DFT results

At the HSE06 on r²SCAN+rVV10 geometries level, charge-compensated Sc-doped HfO2, space group Pbcn (No. 60), 6.25% cation-site doping, 1.56% of O sites vacant (epitaxially strained to the (001) plane of the polar phase at -2% biaxial strain, in its own lowest-energy orientation, single Hf30Sc2O63 SQS) (remark: not checked against measurements) shows a highest filled level relative to the polar Pca21 film's (aligned at the anions) of -0.45 eV and a lowest empty level relative to the polar Pca21 film's (aligned at the anions) of -0.07 eV.

At the HSE06 on r²SCAN+rVV10 geometries level, monoclinic (P21/c) ZrO2 (clamped to the polar phase's (101) plane at -3% biaxial strain, in its own lowest orientation) (remark: not checked against measurements; the monoclinic phase is strongly distorted) shows a highest filled level relative to the polar Pca21 film's (aligned at the anions) of -0.10 eV and a lowest empty level relative to the polar Pca21 film's (aligned at the anions) of 0.16 eV.

At the HSE06 on r²SCAN+rVV10 geometries level, Al,Nb:HfO2, orthorhombic Pbcn, 6.25% Al + 6.25% Nb on cation sites (epitaxially strained to the (001) plane of the polar phase at -2% biaxial strain, in its own lowest-energy orientation, single Hf28Al2Nb2O64 SQS) (remark: not checked against measurements) shows a highest filled level relative to the polar Pca21 film's (aligned at the anions) of -0.33 eV and a lowest empty level relative to the polar Pca21 film's (aligned at the anions) of 0.02 eV.

According to HSE06 on r²SCAN+rVV10 geometries, the polar Pca2₁ phase of Hf0.5Zr0.5O2 with 3.12 cat.% Sr and compensating vacancies on 1.56% of O sites (epitaxially strained to the (111) plane of the polar phase at -1% biaxial strain, in its own lowest-energy orientation, single Zr16Hf15SrO63 SQS) (remark: not checked against measurements) has a highest filled level relative to the polar Pca21 film's (aligned at the anions) of 0.00 eV and a lowest empty level relative to the polar Pca21 film's (aligned at the anions) of 0.00 eV.

At the HSE06 on r²SCAN+rVV10 geometries level, the polar Pca2₁ phase of ZrO2 with 12.5 cat.% Ga and compensating vacancies on 3.12% of O sites (epitaxially strained to the (111) plane of the polar phase at +2% biaxial strain, in its own lowest-energy orientation, single Zr28Ga4O62 SQS) (remark: not checked against measurements; the polar phase is strongly distorted; the best-oriented polar phase is strongly distorted) shows a highest filled level relative to the polar Pca21 film's (aligned at the anions) of 0.01 eV and a lowest empty level relative to the polar Pca21 film's (aligned at the anions) of 0.01 eV.

According to HSE06 on r²SCAN+rVV10 geometries, P21/c HfO2 with 6.25% of the cations replaced by Ba, charge-balanced by O vacancies at 3.12% site concentration (epitaxially strained to the (001) plane of the polar phase at +2% biaxial strain, in its own lowest-energy orientation, single Hf30Ba2O62 SQS) (remark: not checked against measurements; the monoclinic phase is strongly distorted) has a highest filled level relative to the polar Pca21 film's (aligned at the anions) of -0.04 eV and a lowest empty level relative to the polar Pca21 film's (aligned at the anions) of -0.17 eV.